Calculated properties

According to PET-MAD-S 1.6 (machine-learned potential), BiLiRb2Cl6 [P4/mmm, No. 123] has a G_VRH of 11.65 GPa, a Young's modulus E in the Hill approximation of 29.70 GPa, an elastic constant C11 of 61.97 GPa, an elastic constant C12 of 11.47 GPa, an elastic constant C13 of 9.83 GPa and an elastic constant C33 of 26.84 GPa.
At the DFT (PBEsol) level, ordered Ga0.5Al0.5Sb [P2/m, No. 10] shows a G_VRH of 26.25 GPa, a Young's modulus E in the Hill approximation of 66.97 GPa, a polycrystalline Poisson's ratio ν (Hill average) of 0.276, a theoretical Vickers hardness (Hv, empirical model) of 3.964 GPa, a vL (polycrystal) of 4.201 km s⁻¹ and an aggregate shear-wave velocity VS of 2.338 km s⁻¹. Experimentally, Ga0.5Al0.5Sb (alloy, F-43m) has a Knoop hardness of 335 kgf/mm² (polycrystal).
At the DFT (LDA) level, Li2KBN2 [I4/mmm, No. 139] shows a G_VRH of 31.91 GPa, a Young's modulus E in the Hill approximation of 82.59 GPa, an elastic constant C11 of 112.4 GPa, an elastic constant C12 of 51.74 GPa and an elastic constant C13 of 41.19 GPa.
At the PET-OMat-S (machine-learned potential) level, NbRu4CrN6 [P-3m1, No. 164] shows a G_VRH of 70.87 GPa, a Young's modulus E in the Hill approximation of 196.0 GPa, an elastic constant C11 of 444.6 GPa, an elastic constant C12 of 305.4 GPa, an elastic constant C13 of 176.2 GPa and an elastic constant C33 of 361.4 GPa.